DFT results

[DFT (r2SCAN)] Ba3SrTi3GeO12 (P21): minimum principal strain per unit electric field along the polar axis = -31.2 pC/N, k²_max (thickness-shear mode) = 60.4 %, highest e31,f of a substrate-clamped film = 9.66 C m⁻², highest thin-film figure of merit for energy harvesting (e31,f²/ε) = 53.0 GPa
[DFT-PBEsol] PbF2 (P63mc): minimum principal strain per unit electric field along the polar axis = 5.8 pC/N, k²_max (thickness-shear mode) = 37.7 %, highest e31,f of a substrate-clamped film = 1.23 C m⁻², highest thin-film figure of merit for energy harvesting (e31,f²/ε) = 5.3 GPa
[DFT-PBEsol] Lu3AlS6 (R3): minimum principal strain per unit electric field along the polar axis = 0.3 pC/N, k²_max (thickness-shear mode) = 0.2 %, highest e31,f of a substrate-clamped film = 0.23 C m⁻², highest thin-film figure of merit for energy harvesting (e31,f²/ε) = 0.4 GPa
[DFT (r2SCAN)] Na2GeS3 (Cmc21): minimum principal strain per unit electric field along the polar axis = -4.7 pC/N, k²_max (thickness-shear mode) = 3.6 %, highest e31,f of a substrate-clamped film = 0.25 C m⁻², highest thin-film figure of merit for energy harvesting (e31,f²/ε) = 0.8 GPa